When S/Au(100) with 0.7 S atoms nm⁻² adsorbed on the originally clean surface (1.34 nm² slab cell) is calculated with r2SCAN+rVV10 (remark: from a provisional projection), the mean S-Au ICOHP (added S bonded to 4 Au) is -1.74 eV and the mean S-Au bond order ICOBI (added S bonded to 4 Au) is 0.29.